Compound	Symmetry	Case	Theory	Remark	Result
cubic GaAs	-	As_Ga, most stable configuration of each charge state	DD-r2SCAN	-	V_rel (q = +2, E_F = VBM) 6.9 Å^3; relaxation volume for q = +2, E_F at the CBM 43.4 Å^3; strain derivative of the defect formation energy, dE_f/dε, for biaxial tension in the (001) plane, q = +2, E_F at the VBM -37 meV/%; formation energy strain slope, uniaxial tension ∥ [110], q = +2, E_F − E_VBM = 0 -18 meV/%
β-Si₃N₄(0001) bearing 6.0 NH₂ groups and 6.0 NH groups per nm²	-	reaction N-H* + B2H6 → N-B2H5* + H2 (first ligand exchange), 1.50 nm² simulation cell	rev-vdW-DF2//r2SCAN+rVV10	r2SCAN+rVV10 missed its lab check on barriers; a higher saddle may lie on the way; other bonds change too; the saddle covers only a later part of the step	E_a from the start of the path 1.60 eV; ΔE_TS with reactants at infinite separation as reference 0.83 eV; reverse barrier height with respect to the products in their adsorbed state 1.64 eV
capture of a free electron by vapor-phase Si₃H₈ with dissociation to Si₂H₅⁻ + SiH₃	-	-	ωB97M-V//ωB97X-D3(BJ)	not checked against measurements	reaction threshold energy from thermochemistry at 0 K 1.35 eV
clean Ru(0001)	-	tetrakis(dimethylamido)titanium adsorbed on a full inhibitor layer of butanethiol (bound by BuSH → C4H9S* + ½ H2; 5.7 per nm²), less one molecule per cell,, 1.57 nm² periodic slab model	transition-state theory on optB88-vdW//r2SCAN+rVV10	not checked against measurements; with estimated vibrations	common logarithm of k_des in s⁻¹ for the molecularly adsorbed species leaving intact at 150 °C 9.9; common logarithm of k_des in s⁻¹ for the molecularly adsorbed species leaving intact at 250 °C 11.6; common logarithm of k_des in s⁻¹ for the molecularly adsorbed species leaving intact at 350 °C 12.8
pre-reaction complex of the gas-phase ligand exchange TaI₅ + Al(C₂H₅)₃ → Ta(C₂H₅)I₄ + Al(C₂H₅)₂I	-	singlet state	ωB97X-D3(BJ)	-	aluminum–iodine distance for the bond that the reaction forms 2.81 Å; Mayer bond order of the Al–I bond formed in the reaction 0.39
cubic diamond (C)	-	Ni_C, most stable configuration of each charge state	r2SCAN	the spin is unsure	P_min (q = 0), lowest principal value of the elastic dipole tensor P_ij (P > 0 for expansion) 14.5 eV; median of the three elastic dipole tensor eigenvalues for the defect with charge 0 (positive when the crystal tends to expand) 27.7 eV; largest principal value of the elastic dipole tensor in charge state 0 (positive for lattice expansion) 27.7 eV
Pca21 Al:HfO₂ (12.5% Al on the cation sublattice, 3.12% compensating V_O on the O sublattice, dopants filling adjacent (001) cation planes in sequence)	-	Hf₂₈Al₄O₆₂ cell at its equilibrium lattice parameters	PBEsol	not checked against measurements; uncertain, as one strain is very soft	polycrystalline bulk modulus in the Hill approximation 173 GPa; shear modulus G (VRH) 76 GPa
Ta	Im3̄m, cubic	tensile axis [111], superimposed isotropic tension held at 2 GPa, remaining stresses relaxed, with the hydrostatically expanded crystal as the stress and strain reference	RPBE	past the first instability in r2SCAN	σ_true (tension, ε = 35%) 25.7 GPa; σ_true (tension, ε = 37.5%) 25.7 GPa; σ_true (tension, ε = 40%) 25.1 GPa
hafnon (HfSiO₄)	-	N_O, charge 0, spin 1/2, about Cs symmetry, nucleus: O with 1 Si at 1.63 Å and 2 Hf at 2.11 to 2.26 Å, 3.04 Å from the atom with the most spin, mean of 2 alike	DD-PBE0 on HSE06 geometries	-	isotropic hyperfine interaction with the oxygen-17 nucleus -1.89 MHz; anisotropic ¹⁷O hyperfine coupling constant b (A∥ = a + 2b) -1.55 MHz; quadrupolar coupling constant χ of oxygen-17 -2.77 MHz; spin density integrated over the atom's Voronoi cell 0.009 electrons
gaseous SbOCl2	-	name: dichlorooxoantimony	B2GP-PLYP-D3(BJ)//ωB97X-D3(BJ)	not checked against measurements	vertical ionization potential 10.64 eV; adiabatic IE with rearrangement upon ionization 9.28 eV; EA_vert 3.74 eV; EA_adiab 4.21 eV; vertical detachment energy (VDE) of the anion 4.61 eV
amorphous Si:H at 10 at.% H concentration (cell composition H₁₂Si₁₀₈)	-	reaction Si-Si + HF → Si-F + H-Si of one molecule with one Si-Si bond, single site chosen for low TS energy: bond length 2.49 Å, attacked Si bound to 4 Si, leaving Si bound to 4 Si at 82°, 111° and 132° to the reacting bond	r2SCAN+rVV10	a learned potential made the glass; other bonds change too; some cells of the glass have a lower form; the highest of 2 saddles	transition-state ΔZPE with respect to the free molecule and the bare glass -0.11 eV
a-In–Ga–Zn–O with cation ratio In:Ga:Zn = 2:3:1	-	Ga atom (bonded to 4 O at 1.77 to 1.86 Å), pristine structure from quench run 2	r2SCAN with semicore states	such values missed their lab check; a learned potential made the glass; the sign means little, as η is near 1	C_Q (e²qQ/h) of ⁷¹Ga 14.8 MHz